Calculated properties

Crystal & Symmetry & Theory & Result \\
\hline
K2Al(CO3)(PO4) & P21/m & DFT-r2SCAN & energy above the convex hull 41 meV atom⁻¹; cohesive energy Ec 5.39 eV atom⁻¹; ρ 2.56 g/cm³ \\
AlInPd2Ni2Zr2 & P-4m2 & DFT-r2SCAN & unscreened plasma frequency 4.08 eV; vF,rms 3.85 ×10⁵ m/s; ρλ 12.0 ×10⁻¹⁶ Ω m²; smallest principal plasma frequency 4.01 eV; ħω_p (max) 4.11 eV; resistivity scaling figure of merit ρλ for the best axis 11.5 ×10⁻¹⁶ Ω m² \\
Sc-Rh-Ga compound Sc2RhGa8 & P4/mmm & DFT-r2SCAN & mean Sc Bader volume 11.3 Å3; mean Rh Bader volume 19.1 Å3; mean Ga Bader volume 17.9 Å3 \\
protactinium zirconium bromide (PaZrBr5) & P21/m & r2SCAN+rVV10 & unscreened plasma frequency 0.26 eV; vF,rms 0.97 ×10⁵ m/s; ρλ 819 ×10⁻¹⁶ Ω m²; smallest principal plasma frequency 0.11 eV; ħω_p (max) 0.40 eV; resistivity scaling figure of merit ρλ for the best axis 350 ×10⁻¹⁶ Ω m² \\
CuZn2 & Cmcm & DFT-r2SCAN & interband contribution to ε2 at 0.5 eV 37; interband contribution to ε2 at 0.75 eV 9.0; interband contribution to ε2 at 1 eV 4.3; interband contribution to ε2 at 1.25 eV 2.6; interband contribution to ε2 at 1.5 eV 3.3; interband contribution to ε2 at 2 eV 5.1 \\
lithium magnesium scandium fluoride (LiMgScF6) & P42nm & DFT-r2SCAN & energy offset between the first and second valence bands 0.07 eV \\
francium sodium neodymium bromide (Fr2NaNdBr6) & Fm-3m & r2SCAN+rVV10 shifted to the HSE06 gap & direct optical absorption onset E_onset at 10 μm⁻¹ 5.59 eV; direct contribution to the absorption coefficient at 589 nm 0.00 per μm; ideal solar cell efficiency for a 0.5 μm thick absorber with direct absorption only 0.0 % \\
NaCaAlSi2O7 & Cmm2 & DFT-r2SCAN & effective electron mass in the a direction 0.45 m_e; effective electron mass in the b direction 0.46 m_e; electron mass parallel to the c-axis 0.55 m_e \\
strontium cobalt rhodium oxide (Sr2CoRhO6) & C2/m & r2SCAN+U & computed Eg (insulating spin channel) 2.11 eV \\
chromium cobalt zinc carbide (CrCo2ZnC) & P4/mmm & DFT-r2SCAN & average net Bader charge per Cr atom 0.93 e; average net Bader charge per Co atom 0.23 e; average net Bader charge per Zn atom 0.01 e; average net Bader charge per C atom -1.41 e \\
C13H16N2O4 & P-1 & r2SCAN+rVV10 shifted to the HSE06 gap & computed onset–gap separation (E_onset − E_gap) 0.00 eV; direct optical absorption onset E_onset at 10 μm⁻¹ 2.69 eV; direct contribution to the absorption coefficient at 589 nm 0.00 per μm; ideal solar cell efficiency for a 0.5 μm thick absorber with direct absorption only 9.2 % \\
Rh6IrCu & P4/mmm & DFT-r2SCAN & interband contribution to ε2 at 3 eV 16; interband contribution to ε2 at 5 eV 4.6 \\